Simulation summary

PbMgSe2 (P4/mmm)
functional: M06-SX
remark: doubtful: the gap is so narrow that the bands may be crossed or inverted
calculated direct gap E_g,dir: 0.672 eV

CsKBa2Sb2 (P-6m2)
functional: HSE06
calculated VBM–CBM gap: 0.9 eV